crystal  symmetry  system  theory  N height above the topmost atom of the film [angstrom]  d_min(N_ads–Al) [angstrom]  d_min(N_ads–Sc) [angstrom]
scandium trialuminide  Pm-3m  free-standing (100) slab, 0.61 nm thick,, 3 atomic layers, Al-terminated on both sides, ordered N adlayer of 6 atoms/nm² on the top surface  r²SCAN  0.30  2.07  2.44